Simulation summary

PBE gives the ferroelectric orthorhombic hafnium dioxide(100) surface (10.4 Å film) an ionization potential of 7.13 eV.
PBE+D3(BJ) predicts that the layered alpha-lithium metaaluminate(112̄0) surface (14.0 Å film) has an ionization potential of 5.82 eV.
r2SCAN gives the GeSiO₄(001) surface (space group P2₁/c) (9.4 Å film) an ionization potential of 7.45 eV.
LDA predicts that a 2D form of Pt₂Se₃Te (space group P3m1) (1 layer) (remark: doubtful) has an ionization potential of 5.19 eV.
LDA predicts that the (11-20) surface of GaAlAsSb (space group R3m) (6.2 Å film) has an ionization potential of 5.04 eV.
revPBE+D3(BJ) predicts that a 2D form of BN (boron nitride) has an ionization potential of 5.72 eV.
r²SCAN+D3(BJ) predicts that a 2D form of Ga₂TeSe (space group P3̄m1) (1 layer) (remark: doubtful) has an ionization potential of 5.68 eV.
PBE gives the B₂NP(112̄0) surface (space group R3m) (5.8 Å film) an ionization potential of 5.38 eV.
HSE06@PBE predicts that the In₂AlP₂Sb(100) surface (space group Imm2) (10.5 Å film) has an ionization potential of 5.25 eV.
r2SCAN predicts that the (110) surface of antifluorite K2O (space group Fm-3m) (11.2 Å film) has an ionization potential of 2.52 eV.
rev-vdW-DF2 gives a (101) thin film of LiMgN (lithium magnesium nitride) (about 12 Å thick) an ionization potential of 3.45 eV.
HSE06@PBE gives the (110) surface of fluorite CdF2 (space group Fm-3m) (7.5 Å film) an ionization potential of 9.04 eV. In the lab, CdF2 (Fm-3m) shows an ionisation energy of 11.7 eV (photoemission threshold, UPS).